Simulation summary

| compound | symmetry | system | theory | me* [m₀] |
|---|---|---|---|---|
| orthorhombic MgCdZn2O4 | Amm2, #38 | +1.5% uniaxial strain along [010], other dimensions held | PBE+D4 | 0.17 |
| BaSrHfZrO6 | Pmmm | - | PBEsol | 0.48 |
| trigonal In5GaP6 | P3m1, #156 | +1.5% uniaxial strain along [0001] | PBEsol | 0.05 |
| tetragonal LaYAl2O6 | I-42m, #121 | - | r2SCAN+rVV10 | 0.64 |